compound	space group	theory	result
Hf3PdCu2Al3	P-62m	r2SCAN meta-GGA	permittivity at 633 nm (ε1) 2.6; permittivity at 633 nm (ε2) 20
ScAlCr2S6	R3	r2SCAN meta-GGA	energy above hull 68 meV/atom; cohesive energy 4.56 eV/atom; density 3.38 g/cm³
La2AgMnSe5	Cmcm	r2SCAN meta-GGA	field gradient Vzz (Ag) 4.37 ×10²¹ V/m²; field gradient's asymmetry (Ag) 0.09; field gradient Vzz (La) 4.61 ×10²¹ V/m²; field gradient's asymmetry (La) 0.67; quadrupole coupling size (La) 23.0 MHz; highest NQR line (La) 4.69 MHz
YCrSe3	Pnma	r2SCAN meta-GGA	mean field temperature 247 K; Curie Weiss temperature 247 K; magnon bandwidth 69 meV
AgCrIO6	P-31c	r2SCAN meta-GGA	nearest neighbours (I–O) 1.90 Å; nearest neighbours (Cr–O) 1.94 Å; nearest neighbours (Ag–O) 2.38 Å
Sc3Ir5B2	P4/mbm	r2SCAN meta-GGA	bulk modulus 225 GPa
CaCuZn	Pmma	r2SCAN meta-GGA	volume 20.6 Å³ per atom
K2Np2HfSe6	C2/m	HSE06 hybrid DFT	theoretical band gap 1.20 eV
ordered LaCo2Ge0.5Si1.5	P4mm	r2SCAN meta-GGA	nearest neighbours (Co–Si) 2.28 Å; nearest neighbours (Co–Ge) 2.35 Å; nearest neighbours (La–Ge) 3.18 Å; nearest neighbours (La–Si) 3.19 Å
YbMo2Al4	I4/mmm	r2SCAN meta-GGA	nearest neighbours (Al–Al) 2.62 Å; nearest neighbours (Mo–Mo) 2.65 Å; nearest neighbours (Yb–Al) 2.90 Å
RuInSn	P4/nmm	r2SCAN meta-GGA	wavelength (dip in reflectance) 560 nm; reflectance (dip in reflectance) 40 %
Na5Eu4Si4O16F	I-4	r2SCAN meta-GGA	bulk over shear modulus 2.25; longitudinal sound speed 5.81 km/s; transverse sound speed 3.07 km/s; mean sound speed 3.43 km/s; Debye temperature 440 K; minimum lattice thermal conductivity 1.2 W/(m K)
Ca10V6O25	P-3	r2SCAN meta-GGA	density 3.26 g/cm³
C17H18FeO	P1	HSE06 hybrid DFT	theoretical band gap 3.37 eV
LaPdAu	P-62m	r2SCAN meta-GGA	formation energy -0.90 eV per atom
La2IrAu	P2_1/m	r2SCAN meta-GGA	reflectance (450 nm) 51 %; reflectance (550 nm) 47 %; reflectance (633 nm) 46 %; reflectance (650 nm) 46 %